First-principles data

Within DFT-PBEsol, Ga3Pt2 (P-3m1) is found to have a density of states within about 0.2 eV of the Fermi energy of 0.228 states/eV per atom, a Drude ħω_p (rms average over x, y and z) of 5.120 eV, an ω_p (basal plane) of 5.592 eV, an intraband plasma frequency ω_p (E ∥ c) of 4.012 eV, a (ρλ)_avg over directions of 16.99 10⁻¹⁶ Ω m² and a (ρλ)_ab of 14.70 10⁻¹⁶ Ω m².